DFT-r2SCAN gives monoclinic Ag2CdGeSe3Te (Cm) (-1% uniaxial strain along [100]) a calculated band gap of 0.16 eV.

DFT-r2SCAN gives tetragonal Mn8Ge (I4/mmm) (+1.6% biaxial strain in the (001) plane) a calculated band gap of 0.00 eV.

DFT-r2SCAN predicts that orthorhombic Sr2CaNP (Imma) has a calculated band gap of 0.87 eV.

DFT-HSE06 predicts that WCo2Ni2Al5 (R3m) has a calculated band gap of 0.00 eV.

DFT-HSE06 predicts that rhombohedral LaAlSe3 (R-3c) has a calculated band gap of 1.31 eV.

optB88-vdW predicts that tetragonal Sr2FeO3Cl (P4/nmm) (on the lattice of Ca2FeO3Cl) has a calculated band gap of 0.00 eV.

DFT-HSE06 gives monoclinic Pd8Sn3 (C2/m) (+3% uniaxial strain along [100]) a calculated band gap of 0.00 eV.

DFT-PBEsol predicts that hexagonal Sc2V3Fe (P63/mmc) (on the lattice of Sc2Mn3Fe) has a calculated band gap of 0.00 eV.

HSE06+D3 gives monoclinic PCl5 (P21/c) a calculated band gap of 4.10 eV.

AM05 gives rhombohedral Co3PtPd (R3m) (no spin) a calculated band gap of 0.00 eV.

DFT-HSE06 predicts that rhombohedral Zr2Ta3Cr (R-3m) (+2.4% uniaxial strain along [1-100]) has a calculated band gap of 0.00 eV.

DFT-r2SCAN gives monoclinic MoSnS2Se2 (C2/m) a calculated band gap of 0.00 eV.